{"formula": "vanadium on Mo's site beside a vacancy of S in free-standing monolayer 2H-MoS2", "xc": "HSE06", "remark": "such sites, shapes and spins missed their lab check", "nearest-neighbor distance of the V atom (to S) in the +1 charge state [Å]": 2.21, "Bader (QTAIM) charge of the V atom, q = +1 [e]": 1.44, "total spin magnetization for charge state 0 [Bohr magnetons]": 1, "nearest-neighbor distance of the V atom (to S) in the 0 charge state [Å]": 2.28, "Bader (QTAIM) charge of the V atom, q = 0 [e]": 1.41, "total spin magnetization for charge state -1 [Bohr magnetons]": 0.0}